First-principles data

1. CsCl-type LiAg (Pm-3m), holes: HSE06 + spin-orbit coupling Seebeck coefficient at 600 K and a carrier concentration of 1e+18 cm⁻³ -5 μV/K, Seebeck coefficient at 600 K and a carrier concentration of 1e+19 cm⁻³ -5 μV/K, Seebeck coefficient at 600 K and a carrier concentration of 1e+20 cm⁻³ -5 μV/K, Seebeck coefficient at 600 K and a carrier concentration of 1e+21 cm⁻³ -5 μV/K